Simulation summary

4H-SiC in P63mc, interstitial Ti, in the growth that favours it most / r²SCAN with HSE06 band edges / defect formation energy at the valence band maximum (q = +4): 2.91 eV / defect formation energy at the valence band maximum (q = +3): 3.36 eV / defect formation energy at the valence band maximum (q = +2): 4.22 eV / defect formation energy at the valence band maximum (q = +1): 6.18 eV / defect formation energy at the valence band maximum (q = 0): 9.01 eV / defect formation energy at the valence band maximum (q = -1): 12.16 eV